Computed values

| Compound | Symmetry | System | Functional | Remark | Result |
|---|---|---|---|---|---|
| La2RuAgC | P4/mmm | - | LDA | - | density of states N(E) averaged over approximately EF ± 0.4 eV 0.554 states/eV per atom |
| monoclinic Ag₄SiGeS₆ | P2₁ | - | PBEsol | - | formation enthalpy -0.30 eV atom⁻¹ |
| D022 NbPd₃ | I4/mmm | - | LDA | - | density of states N(E) averaged over approximately EF ± 0.4 eV 0.515 states/eV per atom |
| orthorhombic ZrRhP | Pnma | Au_Rh center, on 1 of 8 sublattice sites | LDA | - | density of states N(E) averaged over approximately EF ± 0.4 eV 0.417 states/eV per atom |
| orthorhombic ordered GeS₀.₅Se₀.₅ | Pmc2₁ | - | rev-vdW-DF2 | - | a-axis length 3.786 Å; cell length b 4.352 Å; unit cell dimension c 10.78 Å; mass density 4.794 g/cc; average distance from each atom to its closest neighbor 2.487 Å; average interlayer distance d 5.388 Å |
| orthorhombic K₂PdS₂(010) slab | Cmc2₁ | d_slab = 11.5 Å | TASK | - | electron affinity 2.05 eV |
| Sc2CuGe2 | C2/m | - | MACE-MPA-0 (machine-learned potential) | - | formation enthalpy -0.69 eV atom⁻¹ |
| monoclinic CaTa₂O₆ | C2/m | V_Ta⁰ center, supercell of 36 atoms | PBEsol | - | total spin magnetic moment of the cell 1 μ_B; maximum site-projected spin moment 0.344 μ_B |
| monoclinic Ba₂YB₂O₆Cl | P2₁/m | V_B⁰ center (site 1 of 2), supercell of 48 atoms | GW (G0W0 from HSE06) | doubtful | computed max. energy gap near EF 3.621 eV |
| hexagonal YRuGa | P6̄m2 | - | SOGGA | - | density of states N(E) averaged over approximately EF ± 0.4 eV 0.673 states/eV per atom |
| tetragonal HfTaSi(001) slab | I4/mmm | d_slab = 14.5 Å | TASK | - | computed energy gap 0.00 eV |
| trigonal Ca₂PdPtO₆ | P312 | - | r2SCAN | - | E_mix (ref. CaPdO₃ and CaPtO₃, both P6322) -2.425 meV atom⁻¹ |
| tetragonal SrMnSb₂(100) slab | P4/nmm | d_slab = 6.5 Å | PBEsol | not the ground state | E_vac − EF 3.59 eV |
| trigonal Li₂TeCl₆ | P3̄1m | V_Cl⁰ center, supercell of 27 atoms | HSE06+D3(BJ) | - | computed HOMO-LUMO energy gap ΔEHL 1.627 eV; total spin magnetic moment of the cell 1 μ_B; maximum site-projected spin moment 0.510 μ_B |
| monoclinic CuNi₃Sn₂Sb(010) slab | Cm | d_slab = 8.0 Å | PBEsol | - | E_vac − EF 4.63 eV |
| monoclinic FeSbSe(010) slab | P2₁/c | d_slab = 12.1 Å | SCAN+rVV10 | doubtful: the gap is so narrow that the bands may be crossed or inverted | computed energy gap 0.14 eV |